Computed values

compound & space group & system & theory & remark & result \\
\hline
AgSeY$_2$ & Cmcm & - & GGA-PBEsol & - & volume 24 Å³/atom \\
AlB$_6$N$_7$ & C2 & neutral nitrogen vacancy ($\mathrm{V_{N}}$) (site 3 of 4), 56-atom host supercell, chemical potentials taken from the elemental phases & r²SCAN & - & formation energy 7.5 eV \\
Ca$_3$FeO$_4$ & Pm$\bar{3}$m & - & PET-OMat-S (machine-learned potential) & - & bulk modulus 108 GPa \\
MgRhZr$_2$ & P4mm & - & GGA-PBEsol & - & lowest optical phonon at the zone centre (negative if imaginary) 128.7 cm⁻¹ \\
ClCoF & - & two-dimensional (2D) nanosheet & GGA-PBEsol & - & ionization energy 5.8 eV \\
Al$_6$Y & P4/nbm & neutral antisite yttrium on the aluminum sublattice ($\mathrm{Y_{Al}}$) (5-fold site), supercell of 28 atoms & vdW-DF-C09 & - & density of states within about 0.4 eV of the Fermi level 0.393 states/eV per atom \\
Ag$_3$AuCr$_2$Pd$_2$ & Fmmm & - & GGA-PBEsol & - & volume 16 Å³/atom \\
GeSc$_5$Te$_4$(100) surface & I4/m & 18.2 Å thick film & BEEF-vdW & doubtful: it includes the strain energy of another functional's geometry & surface energy 0.8 J/m2 \\
Bi$_2$MgSn(110) surface & I$\bar{4}$2d & 11.9 Å thick film & r²SCAN & - & surface energy 0.4 J/m2 \\
Cs$_3$K$_4$S$_4$Tl & Pm & - & MN12-SX & - & calculated band gap 2.8 eV \\
C$_2$Hf$_4$N$_5$Zr$_3$ & Cm & - & r²SCAN & - & density of states within about 0.4 eV of the Fermi level 0.265 states/eV per atom \\
Se$_4$Ti$_3$ & P6$_3$/m & aluminum-on-titanium substitution ($\mathrm{Al_{Ti}}$), on 1 of 12 sublattice sites & PET-OMat-S (machine-learned potential) & - & substitution energy 1.9 eV \\
Ir$_3$Sc$_2$Y(110) surface & P4/mmm & 6.8 Å thick film & GGA-PBEsol & doubtful & density of states within about 0.2 eV of the Fermi level 0.632 states/eV per atom \\
BaPd$_2$SrZn$_2$ & P$\bar{3}$m1 & neutral antisite strontium on the barium sublattice ($\mathrm{Sr_{Ba}}$), supercell of 24 atoms & r²SCAN & - & mean outward shift of the defect site's first shell of neighbours -0.034 Å; largest shift of a host atom 0.040 Å \\
Ni$_7$Pd$_3$(100) surface & C2/m & 12.7 Å thick film & PBEsol+DMFT & - & largest lasting moment of a d shell in the paramagnet 0.809 μB; largest instantaneous moment of a d shell 1.045 μB; mass enhancement of the quasiparticles 3.001 \\
Cd$_2$HgTe$_4$Zn & P1 & - & HSE06 & - & volume 34 Å³/atom \\